Simulation summary

| formula | space group | theory | remark | result |
|---|---|---|---|---|
| Rb₃La₂BiSe₆ | C2/m | r²SCAN+rVV10 | - | field gradient Vzz (La) 4.52 ×10²¹ V/m²; field gradient's asymmetry (La) 0.00; quadrupole coupling size (La) 22.5 MHz; highest NQR line (La) 4.83 MHz; field gradient Vzz (Bi) -6.53 ×10²¹ V/m²; field gradient's asymmetry (Bi) 0.01 |
| Hf2MoGa5 | I4/mmm | r2SCAN meta-GGA | - | interband ε2 (3 eV) 18; interband ε2 (5 eV) 10 |
| Cd₂ScSbO₆ | R3 | r2SCAN meta-GGA | - | hole mass (in the ab plane) 2.4 m_e; hole mass (along c) 3.2 m_e |
| Mg2InGa2 | P4/mbm | r2SCAN meta-GGA | - | mean Bader basin volume (Mg) 6.9 Å³; mean Bader basin volume (In) 29.2 Å³; mean Bader basin volume (Ga) 28.9 Å³ |
| In₂Sn₅Bi₂ | C2/m | HSE06 hybrid DFT | - | calculated band gap with spin-orbit coupling 0.00 eV |
| SrTiTeO₆ | P312 | r2SCAN meta-GGA | - | bulk modulus 103 GPa |
| NaOsO₂F₂ | P2₁/c | r²SCAN shifted to the HSE06 gap | - | refractive index at 589 nm (perpendicular to the bc plane) 2.44; refractive index at 589 nm (along b) 3.43; refractive index at 589 nm (along c) 4.79 |
| GaSi₂₃ | Pm-3n | r2SCAN meta-GGA | - | states at the Fermi level per eV per atom of its element (Ga 4s) 0.028; states at the Fermi level per eV per atom of its element (Ga 4p) 1.05; states at the Fermi level per eV per atom of its element (Si 3p) 0.12 |
| Ti₂MnFe | Fm-3m | r2SCAN meta-GGA | metallic, and in good metals electrons carry most of the heat | bulk over shear modulus 1.23; longitudinal sound speed 4.42 km/s; transverse sound speed 2.76 km/s; mean sound speed 3.04 km/s; Debye temperature 375 K; minimum lattice thermal conductivity 0.95 W/(m K) |
| Ba₂ScInSe₅ | Cmc2₁ | r²SCAN + spin-orbit coupling | - | valence spin splitting 0.00 meV; valence spin splitting coefficient α 0.18 eV Å; conduction spin splitting 0.00 meV; conduction spin splitting coefficient α 0.13 eV Å |
| OsSi₂ (osmium disilicide) | Cmce | r2SCAN meta-GGA | - | electron effective mass 0.51 m_e |
| Fe₄CoRh₃ | P4/mmm | r2SCAN meta-GGA | - | states at the Fermi level 0.78 per eV per atom |
| Cu₂AuIn₄ | R-3m | r2SCAN meta-GGA | - | absorption of a small sphere in water (400 to 700 nm) 9.6 μm²/μm³; absorption of a small sphere in water (700 to 1350 nm) 2.2 μm²/μm³ |
| FrLiPbS₂ | C2/m | r²SCAN+rVV10 | - | field gradient Vzz (Pb) -31.4 ×10²¹ V/m²; field gradient's asymmetry (Pb) 0.25 |
| SrSeF₆ | Fm-3m | r²SCAN + spin-orbit coupling | - | valence spin splitting 0.00 meV; valence spin splitting coefficient α 0.00 eV Å; conduction split off energy 0.39 eV; conduction spin splitting 0.00 meV; conduction spin splitting coefficient α 0.00 eV Å |
| Y₆Mn₂In | Immm | r2SCAN meta-GGA | - | largest spin moment within a sphere 3.64 μB |
| C₁₀H₁₂Br₄O | P2₁ | r²SCAN+rVV10 | - | electron density of states mass 9.0 m_e; effective density of conduction states at 300 K 6.8e+20 per cm³; distance to the next conduction band 0.00 eV; hole mass 6.8 m_e; hole density of states mass 4.7 m_e; effective density of valence states at 300 K 2.5e+20 per cm³ |
| C₇H₃Li₂NO₄ | C2/c | r²SCAN + spin-orbit coupling | - | valence spin splitting 0.00 meV; valence spin splitting coefficient α 0.00 eV Å; conduction spin splitting 0.00 meV; conduction spin splitting coefficient α 0.00 eV Å |
| Lu4Zr3O12 | P-1 | r2SCAN meta-GGA | - | bulk over shear modulus 2.16; longitudinal sound speed 5.97 km/s; transverse sound speed 3.20 km/s; mean sound speed 3.57 km/s; Debye temperature 455 K; minimum lattice thermal conductivity 1.3 W/(m K) |
| Ba₂PdTiO₆ | Fm-3m | r2SCAN meta-GGA | - | nearest neighbours (Ti–O) 1.97 Å; nearest neighbours (Pd–O) 2.03 Å; nearest neighbours (Ba–O) 2.83 Å |
| CrTi₆O₁₂ | P-1 | r²SCAN+U | - | volume 10.1 Å³/atom |
| Rb6AuBr3Cl2 | C2/m | r²SCAN+rVV10 | - | electron effective mass 0.93 m_e |
| C₅H₈N₁₀ | P2₁ | r²SCAN+rVV10 | - | electron density of states mass 12 m_e; effective density of conduction states at 300 K 1e+21 per cm³; distance to the next conduction band 0.00 eV; hole mass 46 m_e; hole density of states mass 20 m_e; effective density of valence states at 300 K 2.3e+21 per cm³ |
| Tl2TaCl4F2 | C2/m | r²SCAN+rVV10 | - | energy above hull 21 meV/atom; cohesive energy 4.17 eV/atom; density 5.92 g/cm³; formation energy with spin-orbit coupling -1.899 eV/atom |
| Cs3AgF7 | P4/mbm | r2SCAN meta-GGA | - | plasma frequency 0.34 eV; rms Fermi velocity 0.52 ×10⁵ m/s; resistivity times mean free path 269 ×10⁻¹⁶ Ω m²; lowest plasma frequency 0.09 eV; highest plasma frequency 0.41 eV; resistivity times mean free path along best axis 189 ×10⁻¹⁶ Ω m² |
| LiPdO₂ | P-1 | r2SCAN meta-GGA | - | volume 10.4 Å³/atom |
| V4GeC2S | P-6m2 | r2SCAN meta-GGA | - | states at the Fermi level 0.67 per eV per atom |
| ordered Cd₀.₇₅Zn₀.₂₅Te | I-42m | r²SCAN + spin-orbit coupling | - | valence split off energy 0.84 eV; valence spin splitting 0.00 meV; conduction spin splitting 0.00 meV |
| ScPS | Pnma | r2SCAN meta-GGA | - | field gradient Vzz (Sc) 1.06 ×10²¹ V/m²; field gradient's asymmetry (Sc) 0.62; quadrupole coupling size (Sc) 5.65 MHz; highest NQR line (Sc) 1.16 MHz; field gradient Vzz (P) -10.1 ×10²¹ V/m²; field gradient's asymmetry (P) 0.54 |
| AcAuAsH | P3m1 | r2SCAN meta-GGA | - | electron effective mass 0.37 m_e |
| K₂CuCoCl₆ | P-1 | r²SCAN+U | - | electrons per atom (filled shells, Cl 3p) 5.6; band centre from the valence band top (filled shells, Cl 3p) -1.82 eV |
| Ag₄SF₃ | P2/c | r2SCAN meta-GGA | - | field gradient Vzz (S) 7.01 ×10²¹ V/m²; field gradient's asymmetry (S) 0.77; quadrupole coupling size (S) 11.8 MHz; highest NQR line (S) 6.43 MHz |